## Zn3Mn2Ta6O20 (space group No. 1)
r2SCAN+U shifted to the HSE06 gap results
refractive index at 589 nm (at 33° from a): 2.14
refractive index at 589 nm (at 21° from c): 2.16
refractive index at 589 nm (at 26° from b): 2.24

## LiZn(CO3)(OH) (space group No. 31)
r2SCAN shifted to the HSE06 gap results
refractive index at 589 nm (along a): 1.50
refractive index at 589 nm (along b): 1.64
refractive index at 589 nm (along c): 1.62

## GeNb2Se4 (space group No. 14)
r2SCAN+rVV10 shifted to the HSE06 gap results
refractive index at 589 nm (nearly perpendicular to the ab plane): 3.37
refractive index at 589 nm (along b): 4.16
refractive index at 589 nm (at 3° from a): 4.77

## AlRhNpO6 (space group P42nm)
r2SCAN shifted to the HSE06 gap results
refractive index at 589 nm (across c): 2.64
refractive index at 589 nm (along c): 2.84

## YZnInTe3 (space group No. 62)
r2SCAN+rVV10 shifted to the HSE06 gap results
refractive index at 589 nm (along a): 3.71
refractive index at 589 nm (along b): 3.94
refractive index at 589 nm (along c): 3.82

## V3O4F2 (space group Pc)
r2SCAN+U shifted to the HSE06 gap results
refractive index at 589 nm (at 21° from a): 3.27
refractive index at 589 nm (at 47° from c): 3.37
refractive index at 589 nm (along b): 3.56

## CaAgAs (space group No. 129)
r2SCAN shifted to the HSE06 gap results
refractive index at 589 nm (across c): 3.57
refractive index at 589 nm (along c): 4.55

## CsInGeCl6 (space group P312)
r2SCAN+rVV10 shifted to the HSE06 gap results
refractive index at 589 nm (across c): 1.83
refractive index at 589 nm (along c): 1.80

## CsBiMgSe3 (space group P21/m)
r2SCAN+rVV10 shifted to the HSE06 gap results
refractive index at 589 nm (at 13° from c): 2.61
refractive index at 589 nm (at 32° from a): 2.88
refractive index at 589 nm (along b): 3.06

## Ta12WO33 (space group C2)
r2SCAN shifted to the HSE06 gap results
refractive index at 589 nm (along b): 2.08
refractive index at 589 nm (at 21° from a): 2.11
refractive index at 589 nm (at 55° from c): 2.15

## C11H10Cu2I2N2S (space group P-1)
r2SCAN+rVV10 shifted to the HSE06 gap results
refractive index at 589 nm (at 35° from c): 1.86
refractive index at 589 nm (at 34° from b): 2.10
refractive index at 589 nm (at 11° from a): 2.26

## Li3CmTe3 (space group No. 148)
r2SCAN+rVV10 shifted to the HSE06 gap results
refractive index at 589 nm (across c): 2.57
refractive index at 589 nm (along c): 2.58

## NaCeVO5 (space group No. 15)
r2SCAN shifted to the HSE06 gap results
refractive index at 589 nm (nearly perpendicular to the bc plane): 1.94
refractive index at 589 nm (along b): 2.00
refractive index at 589 nm (at 8° from c): 2.11

## delafossite AuAlO2 (space group No. 166)
r2SCAN shifted to the HSE06 gap results
refractive index at 589 nm (across c): 3.25
refractive index at 589 nm (along c): 2.38

## SrBiIn2O6 (space group No. 146)
r2SCAN shifted to the HSE06 gap results
refractive index at 589 nm (across c): 2.44
refractive index at 589 nm (along c): 2.23

## Na2PbO3 (space group No. 12)
r2SCAN shifted to the HSE06 gap results
refractive index at 589 nm (nearly perpendicular to the ab plane): 2.04
refractive index at 589 nm (along b): 2.11
refractive index at 589 nm (at 3° from a): 2.11

## AgUCl6 (space group No. 12)
r2SCAN+rVV10 shifted to the HSE06 gap results
refractive index at 589 nm (along b): 2.02
refractive index at 589 nm (at 30° from c): 2.23
refractive index at 589 nm (at 50° from a): 2.29

## Zn2HfCl8 (space group C2/m)
r2SCAN+rVV10 shifted to the HSE06 gap results
refractive index at 589 nm (along b): 1.77
refractive index at 589 nm (at 17° from a): 1.84
refractive index at 589 nm (at 22° from c): 1.87

## NaCeO(AsO4) (space group No. 15)
r2SCAN shifted to the HSE06 gap results
refractive index at 589 nm (nearly perpendicular to the bc plane): 1.77
refractive index at 589 nm (along b): 1.79
refractive index at 589 nm (at 4° from c): 1.95

## Rb3Ag3P2 (space group R-3m)
r2SCAN+rVV10 shifted to the HSE06 gap results
refractive index at 589 nm (across c): 3.39
refractive index at 589 nm (along c): 2.87

## KErIn2I6 (space group No. 146)
r2SCAN+rVV10 shifted to the HSE06 gap results
refractive index at 589 nm (across c): 2.28
refractive index at 589 nm (along c): 2.20

## MnPSe3 (space group No. 12)
r2SCAN+rVV10 shifted to the HSE06 gap results
refractive index at 589 nm (perpendicular to the ab plane): 2.55
refractive index at 589 nm (along b): 3.13
refractive index at 589 nm (along a): 3.14

## Mn3(PO4)2 (space group No. 14)
r2SCAN+U shifted to the HSE06 gap results
refractive index at 589 nm (at 40° from a): 1.68
refractive index at 589 nm (along b): 1.71
refractive index at 589 nm (at 40° from c): 1.71

## Ba3Al2F12 (space group No. 58)
r2SCAN shifted to the HSE06 gap results
refractive index at 589 nm (along a): 1.51
refractive index at 589 nm (along b): 1.50
refractive index at 589 nm (along c): 1.50